First-principles data

r2SCAN+rVV10 predicts that Ba incorporated on the Ga sublattice in GaAlSb₂ [P4̄m2, no. 115] (alloy with an ordered atomic arrangement) has a net atomic charge of Ba from Bader analysis, defect charge state 0 of 1.27 e and a net atomic charge of Ba from Bader analysis, defect charge state -1 of 1.26 e.